Compound	Space group	Method	Volume [Å³ per atom]
Ga3Al2PAs4	R3m	GGA-PBEsol	22